{"formula": "CaLa4N4", "sg": "I4/m", "case": "(101) surface, 8.9 Å film", "xc": "HSE06", "remark": "doubtful: it includes the strain energy of another functional's geometry", "E_surf [J m-2]": 0.6}
{"formula": "GaAl4AsSb4", "sg": "R3m", "case": "(11-20) surface, 4.3 Å film", "xc": "PBEsol", "E_surf [J m-2]": 0.5}
{"formula": "HfCrSi", "sg": "Pnma, no. 62", "case": "(100) surface, 13.3 Å film", "xc": "r2SCAN", "remark": "doubtful", "E_surf [J m-2]": 2.6}
{"formula": "Rh3Sn", "sg": "Pm-3m, no. 221", "case": "(111) surface, 4.5 Å film", "xc": "PET-OMAD-S (machine-learned potential)", "E_surf [J m-2]": 1.6}
{"formula": "BaZn2Sb2", "sg": "P-3m1, no. 164", "case": "(11-20) surface, 4.5 Å film", "xc": "r2SCAN", "E_surf [J m-2]": 0.4}
{"formula": "HfZr4Ag", "sg": "P4/mmm", "case": "(110) surface, 4.4 Å film", "xc": "HSE06", "remark": "doubtful: it includes the strain energy of another functional's geometry", "E_surf [J m-2]": 1.5}
{"formula": "BaLa3", "sg": "P4/mmm", "case": "(110) surface, 13.1 Å film", "xc": "r²SCAN+SOC", "E_surf [J m-2]": 0.6}
{"formula": "Ni3Si4", "sg": "C2/m", "case": "(010) surface, 7.2 Å film", "xc": "AM05", "remark": "doubtful: it includes the strain energy of another functional's geometry", "E_surf [J m-2]": 2.1}